compound; symmetry; case; method; result
As3Ba3N8O6P3; P1, triclinic; -; SevenNet-0 (machine-learned potential); volume per atom 14.6 Å³/atom
PtS4Se2Sn2; P3m1, trigonal; -; r2SCAN+rVV10; electron effective mass 0.48 m₀
nickel copper carbide Ni6Cu2C; Fm-3m, cubic; -; DFT-r2SCAN; mean density of states in a window of roughly ±0.2 eV centred on EF 0.951 states/eV per atom
Cu3Cd; Pm-3m; on the lattice of Au3Cd; DFT-HSE06; computed energy gap 0.00 eV